Calculated properties

Task: estimate the DFT-PBEsol result for a (001)-oriented surface of manganese disulfide (MnS2) (Pa-3) (8.2 Å slab) (remark: doubtful).
Answer: work function 4.7 eV

Q: What does DFT-PBEsol give for a (100)-oriented surface of Mo2W (Fmmm) (4.7 Å slab)?
A: The work function is 4.2 eV.

Task: estimate the DFT-PBEsol result for the (0001) surface of Nb3Te4 (P63/m) (9.0 Å film).
Answer: work function 4.4 eV

Q: What does DFT-PBE give for a (010)-oriented surface of NiCoF4 (Cmmm) (10.0 Å slab)?
A: The work function is 6.1 eV.